DFT results

BEEF-vdW gives the (001) facet of AgAu2 (space group I4/mmm) (thickness t = 12.3 Å) (remark: doubtful: the k-mesh, or the interpolation on it, may be too coarse) a DOS near EF (about ±0.2 eV) of 0.300 states/eV per atom.

r2SCAN+rVV10 predicts that Si2SeS (space group C2) has a mass density of 2.776 g cm⁻³, a ⟨dNN⟩ of 2.197 angstrom, an average distance between S and its 2 nearest neighbours of 2.162 angstrom and an average distance between Se and its 2 nearest neighbours of 2.304 angstrom.

r2SCAN+rVV10 predicts that the (101) facet of Al3Ir2Mn (space group P4/mmm) (thickness t = 11.2 Å) has a calculated bandgap energy of 0.00 eV.

WC predicts that a (11-20) thin film of nickel(III) fluoride (NiF3) (with a thickness of about 10 Å) (remark: doubtful) has a work function Φ of 8.32 eV.

HSE06 gives the (110) facet of BiIn2O5 (space group C2/c) (thickness t = 10.0 Å) (remark: doubtful: the cells may differ in a second way, such as a distortion that only some of them made, so their differences needn't come from the stated change) a calculated direct gap Eg,dir of 2.326 eV.

r2SCAN gives the (100) facet of zirconium disulphide (ZrS2) (space group P2_1/m) (thickness t = 14.4 Å) an electron affinity χ of 4.84 eV.

r2SCAN gives a neutral Ru-on-Al antisite in TiNb2Ru4Al (space group R-3m) (32-atom cell) an average outward breathing displacement of the defect's nearest neighbours of 0.096 angstrom and a max. displacement of host atoms of 0.107 angstrom.

SevenNet-l3i5 (machine-learned potential) gives the (010) facet of Bi3PtBa (space group Pmn2_1) (thickness t = 6.5 Å) a surface energy per unit area of 0.17 J/m².

r2SCAN+SOC gives Cu2AgPd3 (space group P-3m1) (remark: doubtful: it includes the strain energy of another functional's geometry) an E_form of -0.08 eV per atom.

SCAN+rVV10 predicts that the (10-11) surface of OsTlO3 (space group R-3) (9.0 Å film) has an ionization potential of 3.96 eV.

rVV10 predicts that niobium incorporated on the hafnium sublattice (site 2 of 3) in TaZrHf3S10 (space group P3m1) (1/9 substitution) has a DOS near EF (about ±0.4 eV) of 0.308 states/eV per atom.

WC predicts that a neutral Sn-on-Te antisite (3-fold site) in SnSTe (space group R3m) (24-atom cell) has a DOS near EF (about ±0.4 eV) of 0.391 states/eV per atom.

BLYP gives silicon incorporated on the ruthenium sublattice in RuLaBa2O6 (space group P-1) (1/4 substitution) (remark: not the ground state) a calculated E_gap (HOMO-LUMO) of 0.000 eV.

PBEsol gives titanium incorporated on the tantalum sublattice in NbTaLi2O6 (space group R3) (1/4 substitution) a cell spin magnetic moment of 1 μB and a maximum atom-resolved spin moment of 0.141 μB.

mBEEF gives delta-Al3Pd2 a DOS near EF (about ±0.4 eV) of 0.233 states/eV per atom.

PBEsol gives a neutral vacancy on the tellurium sublattice (site 3 of 7) in Hg4CdMg2Te7 (space group R3m) (42-atom cell, μi = μi(pure element)) (remark: doubtful: it relaxed to a cell whose proportions differ from the given one's by over 8%) an E_form of 1.37 eV.

r2SCAN gives silicon incorporated on the aluminum sublattice (site 2 of 3) in Al3Ga3In2P8 (space group Pm) (1/6 substitution) (remark: doubtful: the moment doesn't fit the electron count, so bands are partly filled on this k-mesh) a calculated maximum gap around the Fermi energy of 1.027 eV and a calculated E_gap (HOMO-LUMO) of 0.000 eV.

SevenNet-0 (machine-learned potential) predicts that Al4PtPd5Ca2 (space group Cmmm) (remark: doubtful: the cell and its end members may not have kept one structure) has a ΔH_mix relative to CaPt3Al2 (P6/mmm) and CaPd3Al2 (P6/mmm) of -4.942 meV/atom.

HSE06 predicts that lanthanum incorporated on the barium sublattice in Al4Ga3Ba (space group P4/mmm) (1/4 substitution) has a ΔE_sub of -0.31 eV.

HSE06 gives the (010) facet of CuPdCa3 (space group P2_1/m) (thickness t = 4.2 Å) a work function Φ of 2.71 eV.

LDA gives GaAlIn3P2As3 (space group Pm) (remark: doubtful: the gap is so narrow that the bands may be crossed or inverted) a calculated bandgap energy of 0.09 eV.

AM05 predicts that the (100) facet of ScGeTe (space group P4/nmm) (thickness t = 13.4 Å) has a work function Φ of 4.22 eV.

HISS+SOC gives a (010) thin film of lithium metaplumbate (Li2PbO3) (approximately 14 Å thick, with Sn on the outermost Pb sites) a calculated bandgap energy of 3.11 eV.

rev-vdW-DF2 predicts that Au5Ag6Cu (space group Immm) (remark: doubtful: it includes the strain energy of another functional's geometry) has an E_form of -0.04 eV per atom.

r2SCAN+SOC gives neutral titanium on the zirconium site in Ti3Zr2N5 (space group Immm) (simulation box of 50 atoms) a DOS near EF (about ±0.4 eV) of 0.426 states/eV per atom.

MS-B86bl predicts that silver incorporated on the copper sublattice in H2CuSe2O6 (space group P2_1/c) (1/4 substitution) (remark: not the ground state; doubtful: the cells may be in different spin or electronic states, so their differences needn't come from the stated change) has a cell spin magnetic moment of 2 μB.

LDA gives β-platinic oxide (remark: doubtful: it includes the strain energy of another functional's geometry) an E_form of -0.89 eV per atom. Experiment gives PtO2 (phase not stated) a formation enthalpy of -133.3 kJ/mol, or -0.4605 eV/atom.

PBEsol gives Ni2W3N (space group P4_132) an E_form of -0.28 eV per atom.

r2SCAN gives low-temperature orthorhombic lanthanum copper oxide an E_form of -2.90 eV per atom.

HISS gives a neutral Hg-on-Li antisite in Li2HgBr4 (space group I-42m) (35-atom cell) a calculated maximum gap around the Fermi energy of 2.399 eV, a calculated E_gap (HOMO-LUMO) of 0.996 eV, a cell spin magnetic moment of 1 μB and a maximum atom-resolved spin moment of 0.386 μB.

r2SCAN+SOC gives La6InGe2 (space group P-62m) a DOS near EF (about ±0.4 eV) of 1.002 states/eV per atom.

PBEsol predicts that the (010) facet of Zn2Cd3Se2Te3 (space group Imm2) (thickness t = 8.7 Å) has a surface energy per unit area of 0.29 J/m².